Computed values

Formula  Space group  Theory  Result
NpZnF$_{6}$  Fm$\bar{3}$m  DFT (r2SCAN)  enthalpy of formation -3.43 eV atom⁻¹
LuCmV$_{2}$O$_{8}$  I$\bar{4}$m2  DFT (r2SCAN)  average net Bader charge per Lu atom 2.30 e; Bader partial charge averaged over Cm sites 2.22 e; average net Bader charge per V atom 2.26 e; average net Bader charge per O atom -1.13 e
In3ZrCl7  Cm  r2SCAN+rVV10  m$_{e}$* 2.70 m₀
ordered Zr$_{2}$In$_{0.5}$Al$_{0.5}$  C2/m  DFT (r2SCAN)  V/N 21.6 Å^3/atom
calcium selenogallate  Fddd  r2SCAN shifted to the HSE06 gap  direct-transition absorption onset at α = 1 × 10⁴ cm⁻¹ 3.36 eV; computed blueshift of the absorption onset from the bandgap 0.33 eV; direct-transition absorption onset at α = 10 × 10⁴ cm⁻¹ 3.68 eV; linear absorption coefficient (direct transitions, 589 nm) 0.00 per μm; ideal solar cell efficiency for a 0.5 μm thick absorber with direct absorption only 1.9 %
Co$_{2}$ErSi$_{2}$  I4/mmm  DFT (r2SCAN)  bulk modulus B$_{0}$ 164 GPa
Ga$_{4}$WTi$_{5}$  P4/mmm  DFT (r2SCAN)  occupation n_3d per Ti atom 2.9; mean energy of the filled titanium 3d states measured from the Fermi level -1.67 eV; occupation n_5d per W atom 5.1; mean energy of the filled tungsten 5d states measured from the Fermi level -1.82 eV; occupation n_4s per Ga atom 1.1; mean energy of the filled gallium 4s states measured from the Fermi level -7.11 eV
VSnCsBr$_{6}$  P312  r2SCAN+U+rVV10  occupied V 3d band center relative to the valence band maximum -1.14 eV; occupation n_4p per Br atom 5.4; occupied Br 4p band center relative to the valence band maximum -2.73 eV
KOCN  Ima2  hybrid DFT (HSE06)  computed band gap E$_{g}$ 6.36 eV
tetragonal iron hafnium tantalum oxide (FeHfTaO₆)  P4₂nm, No. 102  r2SCAN+U shifted to the HSE06 gap  long-wavelength refractive index 2.17; high-frequency relative permittivity 4.69; optical constant n at 589 nm 2.23; Δn (long-wavelength limit) 0.109; Δn(589 nm) 0.115; Abbe number V$_{d}$ 23
AlAuCaSr  Amm2  DFT (r2SCAN)  reflectance (λ = 450 nm) 49 %; reflectance (λ = 550 nm) 58 %; reflectance (λ = 633 nm) 68 %; reflectance (λ = 650 nm) 69 %
V$_{2}$PaRbO$_{7}$  P4/mmm  DFT (r2SCAN)  effective mass of holes in the a–b plane 5.2 m₀